DFT results

rhombohedral Zn3BeSeS3 (space group R3m) by GGA-PBEsol => static dielectric constant κ 9
rhombohedral SnInBr3(10-10) (space group R-3), 8.9 Å thick by GGA-PBEsol => electron affinity (EA) 3.2 eV
tetragonal ZnCuPt2 (space group P4/mmm), cadmium at the zinc position, site fraction 1/8 by r2SCAN+SOC (remark: doubtful: the average over energy may be far from the value at the Fermi level itself, and can even change the other way) => electronic DOS in a window of about ±0.4 eV centered on the Fermi energy 0.503 states/eV per atom
In7P3As4 (space group R3), Sn substituting for As (site 2 of 2), 1 in 8 by r2SCAN+D3(BJ)-ATM (remark: doubtful) => total spin moment ms of the cell 0.250 Bohr magnetons, maximum local spin moment 0.041 Bohr magnetons
rhombohedral SnMn2MgO6 (space group R3), chlorine at the oxygen position (site 1 of 2), site fraction 1/24 by PBEsol+U => total spin moment ms of the cell 33 Bohr magnetons, maximum local spin moment 4.538 Bohr magnetons
trigonal NbZr2Hf2S10 (space group P-3m1), neutral niobium self-interstitial, supercell size: 45 atoms by r2SCAN+D3(BJ) => electronic DOS in a window of about ±0.4 eV centered on the Fermi energy 0.356 states/eV per atom
trigonal FeMgRbCsH6 (space group P3m1) by HSE06 => G_Hill 13.65 GPa, Hill-averaged Young's modulus 34.08 GPa, mixing enthalpy with respect to P-3m1 Rb2MgFeH6 and P-3m1 Cs2MgFeH6 2.778 meV/atom, Hill-averaged Poisson ratio 0.248, longitudinal wave speed cL in a polycrystal 3.569 km s⁻¹, transverse sound velocity vt of the polycrystalline aggregate 2.066 km s⁻¹
monoclinic NbHfSeTe3 (space group Pm), neutral niobium-on-tellurium antisite defect (site 2 of 3), supercell size: 24 atoms by vdW-DF-cx => electronic DOS in a window of about ±0.4 eV centered on the Fermi energy 0.507 states/eV per atom
Ba3SiO5 (space group I4/mcm), Cu substituting for Si, 1 in 4 by GGA-PBEsol => total spin moment ms of the cell 3 Bohr magnetons, maximum local spin moment 0.883 Bohr magnetons
AgCuAl3 (space group I4mm), neutral Cu-on-Ag antisite, 45-atom cell, from the pure elements by r²SCAN => formation energy E_f -0.2 eV
tetragonal Ir3La2MgGe4 (space group P-4m2), indium at the magnesium position, site fraction 1/4 by r2SCAN+SOC (remark: doubtful: it includes the strain energy of another functional's geometry) => energy of substitution 0.5 eV
Pt7Pd (space group Fm-3m), Al substituting for Pt (next to 12 Pt), 1 in 28 by MS-B86bl => electronic DOS in a window of about ±0.4 eV centered on the Fermi energy 1.354 states/eV per atom
orthorhombic In5TaTi6(010) (space group Cmmm), 19.7 Å thick by vdW-DF2 => electronic DOS in a window of about ±0.2 eV centered on the Fermi energy 1.107 states/eV per atom
trigonal Mo3W2Nb4 (space group P-3m1), scandium at the niobium position (14-fold site), site fraction 1/16 by v2-sregTM (remark: doubtful: the average over energy may be far from the value at the Fermi level itself, and can even change the other way) => electronic DOS in a window of about ±0.4 eV centered on the Fermi energy 0.694 states/eV per atom
tetragonal RuSrP(100) (space group P4/nmm), 4.0 Å thick by HSE06 => E_vac − EF 3.7 eV
orthorhombic Ti3Sc (space group Pmmn) by r²SCAN => average volume per atom 19 Å3/atom
Ca2Cu3Ga (space group P63/mmc), neutral Ca-on-Ga antisite, 36-atom cell by BEEF-vdW => electronic DOS in a window of about ±0.4 eV centered on the Fermi energy 0.503 states/eV per atom
Y6Rh5Cu (space group Cmmm), (010) surface, 21.5 Å film by r²SCAN => surface energy per unit area 1.3 J/m2
ZrNi2Si2 (space group I4/mmm), Co substituting for Ni, 1 in 10 by r2SCAN+rVV10 => energy of substitution 0.2 eV
tetragonal AuScBa(100) (space group P4/nmm), 12.0 Å thick by r²SCAN => electronic DOS in a window of about ±0.2 eV centered on the Fermi energy 1.345 states/eV per atom
tetragonal Ir2TaMg (space group P4/mmm) by LDA => electronic DOS in a window of about ±0.4 eV centered on the Fermi energy 0.582 states/eV per atom
cubic PtIrSi (space group F-43m), bismuth at the silicon position, site fraction 1/8 by rev-vdW-DF2 (remark: doubtful: it includes the strain energy of another functional's geometry) => energy of substitution 4.3 eV
Ca5LaN4 (space group C2/m), (100) surface, 22.7 Å film by v2-sregTM => E_vac − EF 3.2 eV
tetragonal Ag2TaHf5 (space group P-4m2) by GGA-PBEsol => ΔEf 0.0 eV atom⁻¹